intermetallic Ca<sub>2</sub>AuPd (space group P4/mmm, No. 123) was studied in optPBE-vdW, where its volume equals 23.2 Å³ per atom.